Simulation summary

At the RPBE on rescaled rev-vdW-DF2 geometries level, H in place of one W atom 4.6 Å below the W(100) surface (H sits at the side of the vacancy, whose formation is included) (remark: the same calculation in rev-vdW-DF2 missed its lab check on pure metals) shows a H-for-W substitution energy vs. ½ H2(g) and bulk W of 3.39 eV.
According to r²SCAN-D4/SMD//B3LYP-D4, the aqueous reaction SiF3(SiH2CH3) + HF → SiH3(CH3) + SiF4 (undissociated molecules at 1 mol/L in pure water, no explicit solvent) (remark: checked against only a few measurements; the continuum hydrates HF too weakly) has a free energy of reaction ΔG_r (T = 25 °C) of -131.9 kJ/mol.
According to LAK ΔSCF on r²SCAN geometries, an O atom (of a hydroxyl; neighbours Zn at 1.99 Å (which has 4 O), Zn at 2.14 Å (5 O), In at 2.39 Å (6 O); H at 0.975 Å; 0.97 Å from the defect) at interstitial H (charge -1; as a hydroxyl; nearest metals Zn at 2.4 Å, In at 2.5 Å, Zn at 2.6 Å, In at 2.7 Å and Zn at 2.7 Å) in amorphous In-Zn-O with In:Zn = 1:2 (remark: a learned potential made the glass; it may ionize in a larger cell; metals trap two of the electrons, and in HSE06 such forms are almost never as stable as charge +1; without the cell's charged background, about 0.2 eV higher per unit of positive charge) has a XPS chemical shift ΔE_b of the O 1s level relative to its mean in the defect-free film of 1.55 eV.
At the DFT-HSE06 level, a Ga vacancy near the interface of Al2O3 on As-terminated In0.5Ga0.5As(001) (5.4 Å into the In0.5Ga0.5As from interface 1, the upper As-terminated (001) face of In0.5Ga0.5As against Al2O3, at a site bonded to 4 As) (remark: one site in one model; a metastable level; this method missed its lab check) shows a Franck–Condon (vertical) charge transition level, -2 → -3, above the In0.5Ga0.5As valence band edge of 0.82 eV, a structural relaxation energy after vertical charging, q = -2 to q = -3 of 0.30 eV, a Franck–Condon (vertical) charge transition level, -3 → -2, above the In0.5Ga0.5As valence band edge of 0.37 eV, a structural relaxation energy after vertical charging, q = -3 to q = -2 of 0.15 eV and a ΔQ (-2/-3) of 4.6 amu^½ Å.
At the r²SCAN+rVV10 level, one Ag adatom on strained Al(111) (ε_xx = ε_yy = +3%) shows a shortest interatomic distance to Al at the top of the lowest hopping barrier of 2.50 Å, a vertical distance above the clean surface's outermost atom at the saddle of the minimum-barrier hop of 1.80 Å, a Bader partial charge at the lowest-barrier hop's transition state of -0.94 e and a size of the adatom's Hirshfeld spin moment at the activated state of the easiest hop of 0.00 μ_B.
According to ωB97X-D3(BJ), the reactant complex of the gas-phase protolysis Al(N(CH3)2)3 + N2H4 → Al(N(CH3)2)2(NH2NH) + HN(CH3)2 (singlet) has an entropy with respect to the infinitely separated reactants (298 K, 1 bar) of -149.9 J/(mol K) and a net Hirshfeld charge on the first reactant moiety of -0.26 e.
At the DFT-HSE06 level, the C_Al-Y_Al associate in corundum (Al2O3) (charge +2, spin 1/2, about C1 symmetry, nucleus: Y with 6 O at 2.02 to 2.38 Å, part of the defect, 4.23 Å from the atom with the most spin) (remark: the isotropic part lacks core polarization) shows a ⁸⁹Y hyperfine A-tensor eigenvalue of smallest magnitude of -2.64 MHz, an yttrium-89 principal hyperfine coupling of intermediate magnitude of -2.69 MHz and an yttrium-89 principal hyperfine coupling of greatest magnitude of -5.20 MHz.
At the HSE06 on r²SCAN geometries level, an O atom (bonded to 3 Ga; 2.93 Å from the defect) at interstitial H (charge -1; as a hydroxyl; nearest metals Ga at 2.4 Å, Ga at 2.5 Å, Ga at 2.8 Å, Ga at 3.0 Å and Ga at 3.0 Å) in amorphous form of Ga2O3 (remark: such values missed their lab check; a learned potential made the glass; metals trap two of the electrons; includes a lasting rearrangement of the glass) shows a ¹⁷O NMR quadrupolar coupling parameter C_Q of 5.37 MHz.
According to HSE06 ΔSCF on r²SCAN geometries, the In_Hf-Nb_Hf associate in m-HfO2 (charge 0, atom: Nb with 7 O at 1.88 to 2.27 Å, part of the defect) (remark: such values missed their lab check, which had only other elements) has a Nb 3d core-level shift with respect to Nb_Hf in the +1 charge state of -0.34 eV.
According to r²SCAN+rVV10//rev-vdW-DF2, CH3C(C)CH* → CH2C(C)CH* + H* on Al/Cu-terminated θ-CuAl2(101) (remark: the same calculation in rev-vdW-DF2 missed its lab check) has an activation barrier relative to the adsorbed reactant of 1.44 eV.
At the LAK on r²SCAN geometries level, an H atom (neighbours Ga at 1.58 Å (which has 3 O); nearest O at 2.45 and 2.64 Å) at an O vacancy with one H 2.0 Å away (charge 0; as H on metal; the missing O was bonded to 2 Ga and 1 Zn; the metals nearest to the vacant site are Ga at 1.6 Å, Zn at 2.1 Å, Ga at 2.3 Å, Ga at 3.1 Å and Zn at 3.1 Å) in amorphous In-Ga-Zn oxide (In:Ga:Zn = 1:2:1) (remark: not checked against measurements; a learned potential made the glass; this form is never the stable one in HSE06) shows a ¹H isotropic hyperfine coupling constant of 37.5 MHz, a ¹H hyperfine interaction along the principal axis of weakest coupling of 34.2 MHz, a middle eigenvalue of the ¹H hyperfine matrix (ordered by magnitude) of 35.6 MHz and a strongest principal hyperfine coupling to the hydrogen-1 nucleus of 42.5 MHz.
According to r²SCAN+rVV10, the reaction Si-C + CH3OH → Si-OCH3 + H-C of one molecule with one Si-C bond in amorphous SiOCN (hydrogen content 11 at.%, cell composition Si40O40N18C10H14) (at one 1.91 Å bond picked for a low transition state, with the attacked Si bonded to 1 O and 3 C, and the leaving C to 4 Si at angles of 106°, 107° and 122° to the bond, at the transition state) (remark: the glass is a bond-switching model) has an imaginary frequency (rest of the glass fixed) of 867 1/cm, a d(Si–C) between the attacked and leaving atoms of 2.35 Å, a d(Si–O) between the attacked atom and the O from the molecule of 1.83 Å, a distance between the attacking molecule's oxygen and the transferring hydrogen of 1.28 Å and a C(leaving)–H(transferred) distance of 1.31 Å.
At the HSE06 on r²SCAN geometries level, InAlP2 (P-4m2) with a substitutional Cd concentration of 6.8×10²⁰/cm³ (6.25% of In lattice sites) (ordered alloy, periodic array of neutral dopants, at the undoped r2SCAN lattice, no spin-orbit coupling) (remark: not checked against measurements) shows a hole–dopant scattering potential (rms matrix element × cell volume) for states 0.55 Å⁻¹ apart and 0.19 eV from the band edge of 88 eV Å³.
At the PBEsol on HSE06 geometries level, a Ge dangling bond (backed by two Ge and one Si) (charge 0; spin moment 1 μB; 0.5 Å into the Si0.25Ge0.75 from the interface; nearest its centre are Ge at 0.0 Å, Si at 2.5 Å and Ge at 2.5 Å) in a stack of SiO2 on relaxed Si0.25Ge0.75(001) (remark: atoms' shifts narrowly missed their lab check; one small model of the interface; the alloy is an ordered stand-in) shows a defect-induced initial-state Ge 2p core-level shift for one atom 3.8 Å from the defect center of 0.01 eV, a defect-induced initial-state Ge 2p core-level shift for one atom 3.9 Å from the defect center of 0.01 eV, a defect-induced initial-state O 1s core-level shift for one atom 3.9 Å from the defect center of -0.02 eV, a defect-induced initial-state O 1s core-level shift for one atom 4.0 Å from the defect center of -0.01 eV, a defect-induced initial-state Si 2p core-level shift for one atom 4.0 Å from the defect center of 0.00 eV and a defect-induced initial-state Si 2p core-level shift for one atom 4.1 Å from the defect center of -0.01 eV.
At the rev-vdW-DF2 level, CH3Cl on Al/Cu-terminated η2-CuAl(001) (axis setting b < c < a) shows a change in zero-point vibrational energy (ZPVE) upon adsorption of 0.02 eV, a Bader net charge Q_ads of -0.08 e, a change in work function due to adsorption of one adsorbate per 1.23 nm² of -0.61 eV and a largest harmonic frequency of the adsorbed species of 3090 1/cm.
According to DFT-r2SCAN, the S_C-C_i associate in 4H-SiC (on the hexagonal site of C, net spin 1 μB at charge +1 and 0 μB at charge 0, in a metastable form at charge +1) (remark: it has rearranged away from the named sites; such barriers missed their lab check, and real ones can be far lower) has a classical electron trapping barrier from configuration-coordinate potential energy curves, defect charge +1 before capture of 2.01 eV, a Marcus activation energy for electron capture by the defect in charge state +1 of 2.23 eV, a classical thermal barrier for hole capture from the 1D configuration-coordinate model, starting charge state 0 of 0.00 eV and an activation barrier for capture of a hole at charge 0, Marcus model of 0.00 eV.
According to DFT-HSE06, an Al atom (bonded to 1 H at 1.61 Å and 4 O at 1.83 to 1.99 Å; bonded to the added H; 4.7 Å into the amorphous Al2O3 from the interface at the Ga face (0001) of GaN) at interstitial H (charge -1; 4.2 Å into the amorphous Al2O3 from the interface at the Ga face (0001) of GaN) in a stack of Al2O3 on (0001)-oriented GaN (remark: one small model of the interface; the glass has partly ordered) has a net charge on Al from ground-state IAO population analysis of 1.16 e.
According to r²SCAN+rVV10, the reaction Si-Si + NH3 → Si-NH2 + H-Si of one molecule with one Si-Si bond in Si-rich hydrogenated amorphous silicon nitride (a-SiN:H, 13 at.% H, Si52N56H16 supercell) (at one 2.37 Å bond picked as typical, with the attacked Si bonded to 2 N and 2 Si, and the leaving Si to 1 H, 2 N and 1 Si at angles of 100°, 114° and 119° to the bond) (remark: the glass is a bond-switching model; other bonds change too) has a zero-point energy correction to the reaction energy (relative to the free gas and the empty glass) of 0.09 eV.
According to TASK on r²SCAN geometries, In2O3 (Ia-3) with Zr on 1.56% of the In sites (4.8×10²⁰ cm⁻³) (periodic array of neutral dopants, site beside 6 O, at the undoped r2SCAN lattice, site symmetry 2, no spin-orbit coupling) (remark: not checked against measurements; another form is close in energy, and other methods may prefer it) has a carrier group velocity at the Fermi surface divided by that of the pristine host band, corrected for the array's zone folding of 0.98, a spectral weight of the unfolded band at the Fermi surface of 99 %, a relative Zr weight in the band's Fermi-surface states of 0.3 % and a host band weight on the substitution site before doping (at the Fermi surface) of 0.9 %.
According to RPBE//rev-vdW-DF2, Ir adatoms on Ir(100) (1.19 nm² cell) (remark: not checked against measurements; lies above a mixture of thinner and denser layers in rev-vdW-DF2) has a ΔE_f per adsorbate at 2.5 nm^-2 vs. Ir(s), mean of 0.33 eV, a ΔE_f per adsorbate at 5.0 nm^-2 vs. Ir(s), mean of 0.25 eV, a ΔE_f per adsorbate at 7.6 nm^-2 vs. Ir(s), mean of 0.17 eV and a ΔE_f per adsorbate at 10.1 nm^-2 vs. Ir(s), mean of 0.09 eV.
According to HSE06 on r²SCAN geometries, an O atom (bonded to 4 In at 2.09 to 2.26 Å) in amorphous In-Zn-O with In:Zn = 5:1 (defect-free, quenched sample 5) (remark: such values missed their lab check; a learned potential made the glass; the sign means little, as η is near 1) has a ¹⁷O NMR quadrupolar coupling parameter C_Q of 1.93 MHz.
At the G0W0@r²SCAN + r²SCAN+rVV10 relaxation energies level, a Ni_Bi center in alpha-Bi2Te3 (remark: spin-orbit coupling matters here, and is left out; less sure for a partly filled d or f shell; a charge may not be stable; not converged with the cell's size; not checked against measurements) shows a (+/0) level relative to the valence band maximum of 0.18 eV.
At the TASK level, O interstitial near the HfO2–Ge(001) interface (1.1 Å into the Ge from interface 1, the upper (001) face of Ge against HfO2, bonded to 2 Ge at charge +2, bonded to 1 Ge + 1 Hf at charge -2) (remark: one site in one model; one charge is only metastable; includes a wider rearrangement of the stack; not converged with the cell's size; the same calculation in HSE06 missed its lab check) shows a (+2/+1) charge transition level above the Ge VBM of 0.84 eV and a (+1/0) charge transition level above the Ge VBM of -0.44 eV.
According to DFT-PBEsol, an isolated Pt adatom at the B-type step (triangular microfacet) on Ru(0001) (remark: the same calculation in r2SCAN+rVV10 missed its lab check on metal adatoms) has a ΔE_ads at the bottom of the step, from the free atom (negative for exothermic adsorption) of -6.666 eV.